r2SCAN+rVV10 predicts that a surface O atom (bonded to 2 H and Hf; donating an H bond to O; 1.1 Å below the adsorbate-free surface's top heavy atom) beside reacted MoOCl4 (split into Cl3MoO (on O) and Cl (on Hf)) on amorphous HfO2 with a surface OH density of 6.7 nm⁻² (adsorption density 0.84 nm⁻²) (remark: one small patch, and a learned potential made the glass; other products may be lower) has a shortest bond length O-H of 0.96 Å, a longest bond length O-H of 1.02 Å, a bond length O-Hf of 2.20 Å and a hydrogen-bond length from H to its acceptor (donated to O) of 1.49 Å.